Simulation summary

rSCAN gives ScAl3O6 (R3) (remark: doubtful) a directional harmonic mean hole mass ⟨1/m_h*⟩⁻¹ of 1.058 m_e. PBE predicts that ScInGa2O6 (No. 146) has a directional harmonic mean hole mass ⟨1/m_h*⟩⁻¹ of 1.985 m_e, a G_Hill of 73.48 GPa, a Hill Young's modulus E_H of 193.6 GPa, an elastic stiffness c11 of 303.6 GPa and an elastic stiffness c12 of 147.0 GPa. PBEsol gives Ba3Ga3Si2TaO14 (P321) a directional harmonic mean hole mass ⟨1/m_h*⟩⁻¹ of 3.030 m_e. PBEsol predicts that Cd3S2Se (No. 157) has a directional harmonic mean hole mass ⟨1/m_h*⟩⁻¹ of 0.262 m_e.